Formula & Symmetry & System & Theory & Remark & Result \\
\hline
Rh$_{7}$Sn & Fm$\bar{3}$m & - & GFN1-xTB (tight binding) & - & frequency of the lowest Γ-point optical mode (negative values denote imaginary frequencies) 121.3 cm^-1 \\
inverse perovskite Sc$_{3}$InN & - & uniaxially strained by -1.2% along [110] & HSE & without LO-TO splitting & ω$_{max}$(Γ) 492 cm^-1 \\
Pt$_{4}$Sn & I4/m & - & r²SCAN & - & atomic volume 16.2 Å^3/atom \\
InGa4PAs4 & R3m & at 2 GPa & HSE & - & volumetric change -2.630 % \\
CoNi$_{5}$ & P$\bar{6}$2m & - & r²SCAN & - & frequency of the lowest Γ-point optical mode (negative values denote imaginary frequencies) 137.3 cm^-1 \\
InGa$_{3}$Sb$_{4}$ & Pm & - & GGA-PBEsol & - & elastic-constant Debye temperature T$_{D}$ 231.1 K \\
L12 NbIr$_{3}$ & - & - & r²SCAN & without LO-TO splitting & ω$_{max}$(Γ) 171 cm^-1 \\
InAl$_{2}$Ga$_{2}$As$_{5}$ & Imm2 & - & GGA-PBEsol & doubtful & mean electronic dielectric constant ε$_{∞}$ 12.12; zero-frequency electronic refractive index (directional average) 3.482 \\
SbScS$_{2}$Te & Cm & - & rVV10 & - & formation energy per atom -1.04 eV atom⁻¹ \\
HgGaAlTe3Se & P1 & - & r2SCAN+D3(BJ) & doubtful & mean electronic dielectric constant ε$_{∞}$ 8.667; zero-frequency electronic refractive index (directional average) 2.944 \\
Sr$_{2}$Mg$_{2}$Zn$_{3}$AgSi$_{4}$ & Cm & - & HSE & doubtful: it includes the strain energy of another functional's geometry & enthalpy of mixing ΔH$_{mix}$ from the P$\bar{3}$m1 end members SrMgAg$_{2}$Si$_{2}$ and SrMgZn$_{2}$Si$_{2}$ -1.196 meV atom⁻¹ \\
BaSiO$_{3}$ (barium metasilicate) & R$\bar{3}$m & +1.2% (11$\bar{2}$0) biaxial strain & GGA-PBEsol & - & atomic volume 11.9 Å^3/atom \\
Ba$_{2}$ScVO$_{6}$ & Fm$\bar{3}$m & - & r²SCAN & - & m$_{e}$* 0.96 m_e \\
InAlO$_{3}$ & R3m & - & r2SCAN0 & - & calculated bandgap energy 5.06 eV \\
TiSi$_{3}$C$_{4}$ & P$\bar{4}$m2 & - & MS2 & - & direction-averaged hole mass m$_{h}$ (harmonic mean) 0.683 m_e \\
Ti3Mo2 & R-3m & +2% biaxial strain in the (0001) plane & GGA-PBEsol & - & mean density of states in a window of roughly ±0.2 eV centred on E$_{F}$ 1.278 states/eV per atom; strain-induced change in total energy 11.09 meV atom⁻¹; average in-plane normal stress (+ tensile, − compressive) 5.614 GPa \\